DFT results

crystal	system	functional	remark	Hf 4f7/2 binding energy (referenced to the vacuum level of the adsorbate-free surface, calibrated to one measured line) [eV]
aminated (001) surface of monoclinic HfO₂ with 3.8 bridging NH₂ and 3.8 bridging OH groups per nm²	surface Hf atom (bonded to 5 O and N, and to O of the adsorbate; 1.2 Å below the adsorbate-free surface's top heavy atom; one of 2 alike) beside reacted HCOOH (split into CHO2 (on Hf) and H (on N)), coverage 0.95 per nm²	PBEsol ΔSCF on r2SCAN+rVV10 geometries	its lab check passed, but had no case like this; the surface is metastable, as it has a lower form; its calibration, in a metal, may not carry over; other products may be lower; less sure for a transition metal in a compound	20.40